Computed values

Crystal; Space group; Case; Theory; Remark; Result; experiment
Ge2H12Al2N2; P21/c; -; rVV10; -; direction-averaged hole mass mh (harmonic mean) 1.500 m_e; -
triclinic Mg4ZnSSe4; P1; -3% uniaxial strain along [001], other dimensions held; r2SCAN meta-GGA; -; "direction-averaged hole mass mh (harmonic mean) 0.578 m_e; E(ε) − E(0) 6.379 meV atom⁻¹; uniaxial stress (+ tensile, − compressive) -2.728 GPa"; -
rhombohedral In2ZrBr6; R-3; -; rev-vdW-DF2; doubtful; direction-averaged hole mass mh (harmonic mean) 0.763 m_e; -
CH6BF4N3; R3m; at 1 GPa; r2SCAN meta-GGA; doubtful; direction-averaged hole mass mh (harmonic mean) 3.520 m_e; -
beta-NaC2N3; -; on the lattice of AgC2N3; DFT (PBEsol); -; direction-averaged hole mass mh (harmonic mean) 2.970 m_e; -
hexagonal LaSH; P-6m2; -; LDA (VWN); -; direction-averaged hole mass mh (harmonic mean) 0.408 m_e; -
monoclinic C6H4BrNO3; P21/c; at 3 GPa; r2SCAN+D3(BJ); doubtful; direction-averaged hole mass mh (harmonic mean) 0.996 m_e; -
rhombohedral KFeO3; R-3; -; LAK; doubtful; direction-averaged hole mass mh (harmonic mean) 2.849 m_e; -
ScSb3Se4Te2; -; sheet, +3% uniaxial strain in its plane, at right angles to a shortest lattice vector, other dimensions held; LAK; -; direction-averaged hole mass mh (harmonic mean) 0.567 m_e; -
orthorhombic LuSiNO2; Imma; -; DFT (PBEsol); -; "direction-averaged hole mass mh (harmonic mean) 0.573 m_e; median optical transition energy E_med 8.696 eV"; -
monoclinic HfZrSeO5; Pm; -1% uniaxial strain along [010]; MVS; doubtful; direction-averaged hole mass mh (harmonic mean) 0.635 m_e; -
Kr; Im-3m; at 2 GPa; TASK; doubtful; direction-averaged hole mass mh (harmonic mean) 1.795 m_e; -
hexagonal zinc telluride; P63mc; -1.6% biaxial strain in the (10-10) plane; N12; -; "direction-averaged hole mass mh (harmonic mean) 0.253 m_e; E(ε) − E(0) 4.377 meV atom⁻¹; average in-plane stress (σxx + σyy)/2 (tensile > 0) -1.546 GPa"; unstrained ZnTe (zincblende, F-43m): hole mass = 0.65 m_e (300 K)
tetragonal Sr2TeSe; P4/mmm; -; DFT (PBEsol); -; direction-averaged hole mass mh (harmonic mean) 0.230 m_e; -
monoclinic MgCuInTe3; Cm; -; WC; doubtful; direction-averaged hole mass mh (harmonic mean) 0.211 m_e; -
monoclinic Sb8Se5STe6; Cm; +1.5% uniaxial strain along [100]; r2SCAN+D3(BJ); -; "direction-averaged hole mass mh (harmonic mean) 0.423 m_e; E(ε) − E(0) 0.495 meV atom⁻¹; uniaxial stress (+ tensile, − compressive) 0.355 GPa"; -
α-tin monosulfide; -; +0.8% biaxial strain in the (001) plane; r2SCAN meta-GGA; -; "direction-averaged hole mass mh (harmonic mean) 0.522 m_e; E(ε) − E(0) 0.353 meV atom⁻¹; average in-plane stress (σxx + σyy)/2 (tensile > 0) 0.289 GPa"; unstrained SnS (orthorhombic, Pnma): hole mass = 0.95 m_e (density-of-states)
BaAl2ZrO6; P21/c; -1.2% biaxial strain in the (001) plane; r2SCAN meta-GGA; -; "direction-averaged hole mass mh (harmonic mean) 1.489 m_e; E(ε) − E(0) 2.506 meV atom⁻¹; average in-plane stress (σxx + σyy)/2 (tensile > 0) -2.295 GPa"; -
Y2HfO5; Cmcm; +2.4% biaxial strain in the (001) plane, other dimensions held; r2SCAN meta-GGA; -; "direction-averaged hole mass mh (harmonic mean) 1.729 m_e; E(ε) − E(0) 18.95 meV atom⁻¹; average in-plane stress (σxx + σyy)/2 (tensile > 0) 8.039 GPa"; -
Y2Si2O7; Fd-3m; -; DFT (PBEsol); -; direction-averaged hole mass mh (harmonic mean) 1.450 m_e; -
rhombohedral Mg3Hg5S8; R3m; at 2 GPa; r2SCAN meta-GGA; -; direction-averaged hole mass mh (harmonic mean) 0.307 m_e; -
monoclinic InAsS; C2/m; -; r2SCAN+D3(BJ); -; "direction-averaged hole mass mh (harmonic mean) 0.992 m_e; Voigt–Reuss–Hill shear modulus 12.01 GPa; VRH Young's modulus 30.33 GPa; Poisson's ratio (Hill) 0.263"; -
BaSrZr3O8; Cm; -; HSE06 hybrid DFT; doubtful; direction-averaged hole mass mh (harmonic mean) 3.137 m_e; -
Ir4Sb4TeS3; R3; -; MS-B86bl; -; "direction-averaged hole mass mh (harmonic mean) 0.415 m_e; median optical transition energy E_med 3.555 eV"; -